DFT results

1. VMn (space group Pm-3m): DFT-PBEsol bulk modulus 264 GPa
2. AlB2-type NbB2 (space group P6/mmm), ε_[1-100] = +1%, uniaxial: DFT-r2SCAN volume 9 Å³ per atom
3. TiSnTeSSe2, sheet, +0.5% biaxial strain in its plane: DFT-HSE06 (remark: doubtful: the step to a band edge, which was taken from another method's bands, may not hold here) calculated smallest direct gap 0.523 eV
4. PbGe (space group F-43m), on the lattice of SnGe: DFT (LDA) mean distance to the nearest neighbour 2.623 Å, mean distance from the Pb site to its 4 nearest neighbours 2.623 Å
5. ScInN2 (space group R-3m): PET-MAD-S 1.6 (machine-learned potential) (remark: without LO-TO splitting) highest zone-center phonon frequency 643 cm⁻¹
6. face-centered cubic Co: DFT-PBE net magnetic moment 1.7 μB per atom [measured: saturation moment per atom 1.7 μB (fcc, approximate value)]
7. SnPtSe2S2, sheet, +1.5% biaxial strain in its plane: DFT-PBE energy relative to the unstrained cell 5.147 meV/atom, mean in-plane stress, positive in tension 1.333 N/m
8. Ga7N2P3As2 (space group Imm2): GFN1-xTB (tight binding) shear modulus (Hill average) 36.66 GPa, Young's modulus (Hill average) 93.63 GPa, Poisson's ratio (Hill average) 0.277, Vickers hardness (empirical estimate) 5.535 GPa, longitudinal speed of sound in a polycrystal 5.115 km/s, transverse speed of sound in a polycrystal 2.840 km/s